Computed values

| Crystal | System | Method | Remark | lg of the uptake rate on NiAl(110) relative to that on SiOCH, at 150 °C |
|---|---|---|---|---|
| bare NiAl(110) versus methylated amorphous SiO2 (a model of SiOCH), with 2.8 Si-CH3 and 1.4 OH per nm² | initial uptake of tricarbonyl(2,3-dimethylbutadiene)ruthenium with no inhibitor, precursor at 10 Pa | transition-state theory on r²SCAN+rVV10 (no better than guessing on published processes) | this method missed its lab check on sticking probabilities; first steps on ideal surfaces, not a film's selectivity; one patch of a glass that a learned potential made; the slab may have a lower form; this approach missed its lab check on selectivity; uptake on NiAl(110) may be too high; uptake on SiOCH may be too low | 13.3 |